Simulation summary

Q: What does DFT-r2SCAN give for hexagonal RhNb$_3$S$_6$ (P6$_3$22)?
A: The solar-weighted absorptance of an optically thick sample is 59 %, the T$_{vis}$ of a 10 nm film is 39 %, the width of the hyperbolic region is 0.00 eV and the ⟨ε$_2$^inter⟩ (800–2500 nm) is 16.

Q: What does DFT-r2SCAN give for CaAlAs (Cmcm)?
A: The solar-weighted absorptance of an optically thick sample is 65 %, the T$_{vis}$ of a 10 nm film is 41 %, the width of the hyperbolic region is 0.00 eV and the ⟨ε$_2$^inter⟩ (800–2500 nm) is 2.3.

Q: What does r2SCAN+rVV10 give for orthorhombic ordered InSb$_{0.75}$P$_{0.25}$ (Pmm2)?
A: The solar-weighted absorptance of an optically thick sample is 61 %, the T$_{vis}$ of a 10 nm film is 33 %, the width of the hyperbolic region is 0.00 eV and the ⟨ε$_2$^inter⟩ (800–2500 nm) is 2.6.

Task: estimate the DFT-r2SCAN result for cubic Y$_4$Si$_3$ (I$\bar{4}$3d).
Answer: solar-weighted absorptance of an optically thick sample 50 %, T$_{vis}$ of a 10 nm film 32 % and ⟨ε$_2$^inter⟩ (800–2500 nm) 27

Q: What does r2SCAN+rVV10 give for monoclinic ordered LaSb$_{0.25}$As$_{0.5}$P$_{0.25}$ (P2/m)?
A: The solar-weighted absorptance of an optically thick sample is 64 %, the T$_{vis}$ of a 10 nm film is 47 %, the width of the hyperbolic region is 0.00 eV and the ⟨ε$_2$^inter⟩ (800–2500 nm) is 10.

Q: What does r2SCAN+rVV10 give for rhombohedral La$_2$GeS (R$\bar{3}$m)?
A: The solar-weighted absorptance of an optically thick sample is 63 %, the T$_{vis}$ of a 10 nm film is 50 %, the width of the hyperbolic region is 0.00 eV and the ⟨ε$_2$^inter⟩ (800–2500 nm) is 15.

Task: estimate the DFT-r2SCAN result for orthorhombic Ca$_2$GeN$_2$ (Cmce).
Answer: solar-weighted absorptance of an optically thick sample 72 %, T$_{vis}$ of a 10 nm film 76 %, width of the hyperbolic region 0.80 eV and ⟨ε$_2$^inter⟩ (800–2500 nm) 5.0

Task: estimate the DFT-r2SCAN result for cubic EuC$_{10}$ (Im$\bar{3}$).
Answer: solar-weighted absorptance of an optically thick sample 56 %, T$_{vis}$ of a 10 nm film 36 % and ⟨ε$_2$^inter⟩ (800–2500 nm) 11

Q: What does r2SCAN+rVV10 give for BaGaN (Pmma)?
A: The solar-weighted absorptance of an optically thick sample is 72 %, the T$_{vis}$ of a 10 nm film is 56 %, the width of the hyperbolic region is 0.00 eV and the ⟨ε$_2$^inter⟩ (800–2500 nm) is 8.9.

Task: estimate the DFT-r2SCAN result for orthorhombic Cu$_2$C$_2$N$_3$H$_2$Cl$_2$ (Imma).
Answer: solar-weighted absorptance of an optically thick sample 87 %, T$_{vis}$ of a 10 nm film 96 %, width of the hyperbolic region 0.00 eV and ⟨ε$_2$^inter⟩ (800–2500 nm) 2.8

Task: estimate the r2SCAN+U result for trigonal Sr$_3$Fe$_2$ZrO$_9$ (P$\bar{3}$m1).
Answer: solar-weighted absorptance of an optically thick sample 74 %, T$_{vis}$ of a 10 nm film 81 %, width of the hyperbolic region 0.00 eV and ⟨ε$_2$^inter⟩ (800–2500 nm) 8.0

Task: estimate the DFT-r2SCAN result for monoclinic HfMoSb$_4$ (Cm).
Answer: solar-weighted absorptance of an optically thick sample 49 %, T$_{vis}$ of a 10 nm film 18 %, width of the hyperbolic region 0.00 eV and ⟨ε$_2$^inter⟩ (800–2500 nm) 20

Q: What does r2SCAN+rVV10 give for monoclinic La$_6$SbAs$_2$P$_3$ (C2/m)?
A: The solar-weighted absorptance of an optically thick sample is 65 %, the T$_{vis}$ of a 10 nm film is 48 %, the width of the hyperbolic region is 0.00 eV and the ⟨ε$_2$^inter⟩ (800–2500 nm) is 9.8.

Q: What does r2SCAN+rVV10 give for monoclinic ordered SnTe$_{0.2}$Se$_{0.8}$ (C2/m)?
A: The solar-weighted absorptance of an optically thick sample is 38 %, the T$_{vis}$ of a 10 nm film is 9 %, the width of the hyperbolic region is 0.00 eV and the ⟨ε$_2$^inter⟩ (800–2500 nm) is 25.

Q: What does DFT-r2SCAN give for orthorhombic Cu$_2$SnSeS$_2$ (Cmc2$_1$)?
A: The solar-weighted absorptance of an optically thick sample is 68 %, the T$_{vis}$ of a 10 nm film is 49 %, the width of the hyperbolic region is 0.00 eV and the ⟨ε$_2$^inter⟩ (800–2500 nm) is 5.8.

Task: estimate the DFT-r2SCAN result for TiCoP (Pnma).
Answer: solar-weighted absorptance of an optically thick sample 44 %, T$_{vis}$ of a 10 nm film 21 %, width of the hyperbolic region 0.00 eV and ⟨ε$_2$^inter⟩ (800–2500 nm) 35